{"compound": "SrHfNi2Sb2", "space_group": "R3m", "system": "+1% uniaxial strain along [1-100]", "method": "PBEsol", "a [Å]": 4.353, "c-axis lattice parameter [Å]": 23.69, "D_calc [g/cm³]": 8.084, "average nearest-neighbor distance ⟨dNN⟩ [Å]": 2.590, "minimum distance from Ni to its nearest neighbors [Å]": 2.376, "longest Ni–neighbour distance in the first coordination sphere [Å]": 2.682}
{"compound": "SnSiS2Se2", "system": "sheet", "method": "r2SCAN", "a [Å]": 3.570, "length of lattice vector b [Å]": 6.231, "average nearest-neighbor distance ⟨dNN⟩ [Å]": 2.439, "geometric thickness (center to center of the outermost atoms) [Å]": 2.926, "minimum distance from Sn to its nearest neighbors [Å]": 2.567, "longest Sn–neighbour distance in the first coordination sphere [Å]": 2.652}
{"compound": "orthorhombic ZrMoPBr", "space_group": "Pmm2", "method": "PBE", "a [Å]": 3.372, "length of lattice vector b [Å]": 3.547, "c-axis lattice parameter [Å]": 7.224, "D_calc [g/cm³]": 5.729, "average nearest-neighbor distance ⟨dNN⟩ [Å]": 2.613}
{"compound": "monoclinic LiZr2S4 (lithium zirconium sulfide)", "space_group": "C2/m", "method": "r2SCAN", "a [Å]": 14.04, "length of lattice vector b [Å]": 3.623, "c-axis lattice parameter [Å]": 6.288, "D_calc [g/cm³]": 3.675, "average nearest-neighbor distance ⟨dNN⟩ [Å]": 2.573, "β (conventional cell) [deg]": 116.2}
{"compound": "monoclinic Ru-Cu-Al compound Ru5Cu2Al3", "space_group": "P2/m", "method": "PBEsol", "a [Å]": 6.603, "length of lattice vector b [Å]": 2.961, "c-axis lattice parameter [Å]": 6.618, "D_calc [g/cm³]": 9.155, "average nearest-neighbor distance ⟨dNN⟩ [Å]": 2.547, "β (conventional cell) [deg]": 90.12}
{"compound": "W2MoS6 (tungsten molybdenum sulfide)", "system": "two-dimensional crystal", "method": "PBEsol", "a [Å]": 3.144, "length of lattice vector b [Å]": 16.34, "average nearest-neighbor distance ⟨dNN⟩ [Å]": 2.395, "geometric thickness (center to center of the outermost atoms) [Å]": 3.135, "minimum distance from W to its nearest neighbors [Å]": 2.391, "longest W–neighbour distance in the first coordination sphere [Å]": 2.401}
{"compound": "Co11Pd3", "space_group": "P3m1", "method": "PBEsol", "a [Å]": 2.556, "c-axis lattice parameter [Å]": 28.45, "D_calc [g/cm³]": 9.977, "average nearest-neighbor distance ⟨dNN⟩ [Å]": 2.441, "minimum distance from Co to its nearest neighbors [Å]": 2.390, "longest Co–neighbour distance in the first coordination sphere [Å]": 2.636}
{"compound": "triclinic ordered Na0.5Li0.5LaHf2O6", "space_group": "P1", "method": "r2SCAN", "a [Å]": 5.635, "length of lattice vector b [Å]": 5.714, "c-axis lattice parameter [Å]": 8.076, "D_calc [g/cm³]": 7.752, "average nearest-neighbor distance ⟨dNN⟩ [Å]": 2.112}